{"formula": "ZrTa4C5", "sg": "Immm", "case": "(010) surface, 6.8 Å film", "xc": "MACE-MPA-0 (machine-learned potential)", "surface energy [J/m²]": 2.00}
{"formula": "MoPt2-type VPt2", "sg": "Immm", "case": "(001) surface, 4.2 Å film", "xc": "r2SCAN", "remark": "doubtful: it includes the strain energy of another functional's geometry", "surface energy [J/m²]": 2.49}
{"formula": "Zn3Hg2S5", "sg": "R3m", "case": "(11-20) facet, 3.9 Å thick film", "xc": "r2SCAN", "surface energy [J/m²]": 0.27}
{"formula": "ilmenite-type magnesium metastannate", "case": "(11-20) facet, 7.9 Å thick film", "xc": "SevenNet-0+D3(BJ) (machine-learned potential)", "surface energy [J/m²]": 1.72}
{"formula": "Rb2SbCl6", "sg": "Fm-3m", "case": "(111) facet, 5.8 Å thick film", "xc": "r²SCAN+rVV10", "surface energy [J/m²]": 0.15}
{"formula": "InAl2PAs2", "sg": "I-4m2", "case": "(100) surface, 6.1 Å film", "xc": "PBEsol", "surface energy [J/m²]": 0.81}
{"formula": "indium nitride", "case": "(11-20) facet, 3.5 Å thick film", "xc": "PBE", "remark": "doubtful: it includes the strain energy of another functional's geometry", "surface energy [J/m²]": 1.12}
{"formula": "GaInScN3", "sg": "P3m1", "case": "(11-20) facet, 9.5 Å thick film", "xc": "PET-OMat-S+D3(BJ) (machine-learned potential)", "surface energy [J/m²]": 2.18}
{"formula": "GaInPAs", "sg": "R3m", "case": "(11-20) facet, 4.1 Å thick film", "xc": "PBE", "surface energy [J/m²]": 0.44}
{"formula": "Re", "sg": "P63/mmc", "case": "(0001) surface, 15.7 Å film", "xc": "r2SCAN", "remark": "doubtful: it includes the strain energy of another functional's geometry", "surface energy [J/m²]": 2.84}
{"formula": "Ni2CuZn", "sg": "Fm-3m", "case": "(110) surface, 4.0 Å film", "xc": "PBEsol", "remark": "doubtful: it includes the strain energy of another functional's geometry", "surface energy [J/m²]": 1.93}
{"formula": "Ni2CeGe2", "sg": "I4/mmm", "case": "(100) facet, 4.1 Å thick film", "xc": "MACE-MPA-0 (machine-learned potential)", "surface energy [J/m²]": 1.22}
{"formula": "Ga2PAs", "sg": "P3m1", "case": "(11-20) surface, 7.8 Å film", "xc": "SevenNet-0 (machine-learned potential)", "surface energy [J/m²]": 0.57}
{"formula": "fluorite-type CoSi2", "sg": "Fm-3m", "case": "(111) surface, 12.2 Å film", "xc": "PET-OMat-S (machine-learned potential)", "surface energy [J/m²]": 1.28}
{"formula": "AuLaO2", "sg": "R-3m", "case": "(11-20) facet, 7.8 Å thick film", "xc": "SevenNet-0 (machine-learned potential)", "surface energy [J/m²]": 0.59}
{"formula": "Nb2SC MAX phase", "sg": "P63/mmc", "case": "(11-20) surface, 8.2 Å film", "xc": "PBE", "remark": "doubtful: it includes the strain energy of another functional's geometry", "surface energy [J/m²]": 1.92}